Computed values

DFT (PBEsol) run on VTaS4 (P2/c) finished: N(E) within ~0.4 eV of EF = 0.615 states/eV per atom
HISS run on orthorhombic Co7Ni5 (Pmm2) (remark: doubtful: the cell isn't fully relaxed) finished: N(E) within ~0.4 eV of EF = 0.277 states/eV per atom, electron spin polarization in an energy window around EF = -21.28 %, maximum spin magnetic moment on a single atom = 2.323 Bohr magnetons
OFR2 run on Pt2PdSe6 (P-31c) finished: N(E) within ~0.4 eV of EF = 0.325 states/eV per atom
DFT (PBEsol) run on tetragonal MgCo2Pd9 (I4/mmm) finished: N(E) within ~0.4 eV of EF = 1.256 states/eV per atom, electron spin polarization in an energy window around EF = -44.84 %, maximum spin magnetic moment on a single atom = 2.053 Bohr magnetons
r2SCAN meta-GGA run on In5BP6 (C2/m) finished: N(E) within ~0.4 eV of EF = 0.296 states/eV per atom
DFT-LDA run on monoclinic Ag8In3 (C2/m), sheared by +3.6% between the [100] and [010] axes finished: N(E) within ~0.4 eV of EF = 0.279 states/eV per atom
HLE17 run on FeCoAl4O8 (F-43m), on the lattice of CdCoAl4O8 finished: N(E) within ~0.4 eV of EF = 0.205 states/eV per atom, electron spin polarization in an energy window around EF = -100 %, maximum spin magnetic moment on a single atom = 3.605 Bohr magnetons
DFT-LDA run on Hf5S6Te4 (P3m1) finished: N(E) within ~0.4 eV of EF = 0.273 states/eV per atom
rMGGAC run on trigonal Sn3Sb2Se6 (P-31m), sheared by +2.25% between the [11-20] and [0001] axes (remark: doubtful: the run may have ended in a false, metastable or unconverged electronic or spin state) finished: N(E) within ~0.4 eV of EF = 0.120 states/eV per atom
HSE06+D3(BJ) run on triclinic C12H12Br4CuN2 (P-1), under biaxial strain of +1.6% in the (100) plane (remark: doubtful: a missing or small moment may come from starting with too little spin, or none) finished: N(E) within ~0.4 eV of EF = 0.065 states/eV per atom
MS-B86bl run on tetragonal pentatungsten trisilicide (W5Si3) (I4/mcm), under biaxial strain of +0.8% in the (110) plane finished: N(E) within ~0.4 eV of EF = 0.575 states/eV per atom
SG4 run on Ti3V3MoCo (Fmm2) finished: N(E) within ~0.4 eV of EF = 1.260 states/eV per atom